First-principles data

Σ5 (210)[001] symmetric tilt grain boundary in fcc Ir, pulled along its normal at 0 K with the lateral lattice held, 30-site bicrystal 3.9 Å across at its narrowest with boundaries 13 Å apart, 450 eV cutoff, strain counted from the clean bicrystal's length; r2SCAN; distance between the Ir-Ir neighbours that the load stretches most (at 0% strain) 2.80 Å; maximum void radius (center to nearest nucleus) at 0% strain 2.2 angstrom